crystal, system, functional, remark, result
"tetragonal (P42/nmc) HfO2 co-doped with Al on 6.25% and Si on 3.12% of the cation sites, with compensating vacancies on 1.56% of the O sites", "fully relaxed Hf29Al2SiO63 supercell, one special quasi-random structure", r2SCAN+rVV10, "not checked against measurements; the tetragonal cell is distorted, and is tetragonal only on average", mean optical permittivity 4.56
oxygen vacancy point defect in non-crystalline Ga2O3, "structure 6, 180 atoms per cell", HSE06 (relaxed in HSE06) + transition-state theory with r2SCAN prefactors, a learned potential made the glass; not checked against measurements; corrected for the glass's own relaxation, "log10 of the defect's diffusivity in cm²/s (at 100 °C, Fermi level at the conduction band minimum, with trapping at charge 0) -30.6; log10 of the defect's diffusivity in cm²/s (at 200 °C, Fermi level at the conduction band minimum, with trapping at charge 0) -24.3; log10 of the defect's diffusivity in cm²/s (at 300 °C, Fermi level at the conduction band minimum, with trapping at charge 0) -20.2; log10 of the defect's diffusivity in cm²/s (at 400 °C, Fermi level at the conduction band minimum, with trapping at charge 0) -17.3"
α-quartz silicon dioxide, "B_i, charge +3, C2 symmetry, local vibrational mode: the 4th highest of 4, in a phonon gap", r2SCAN, "its lab check passed, but had no case like this; may lie within the host's longitudinal optical band", harmonic wavenumber 893 cm-1; harmonic wavenumber (¹⁰B in place of ¹¹B at the defect's B) 912 cm-1
metal-to-metal interface of fcc Ir(111) with an interfacial N dose of 3.5 × 10¹⁴ at/cm², "stacking from bottom to top, close-packed rows parallel, leads aligned", LAK + Landauer transport, the same calculation in r2SCAN missed its lab check on sharp joins of pure metals; an idealized interface, specific resistance 0.278 fΩ m²; mean electron reflection probability 34.0 %; Landauer conductance per area 1.227 ×10¹⁵ S/m²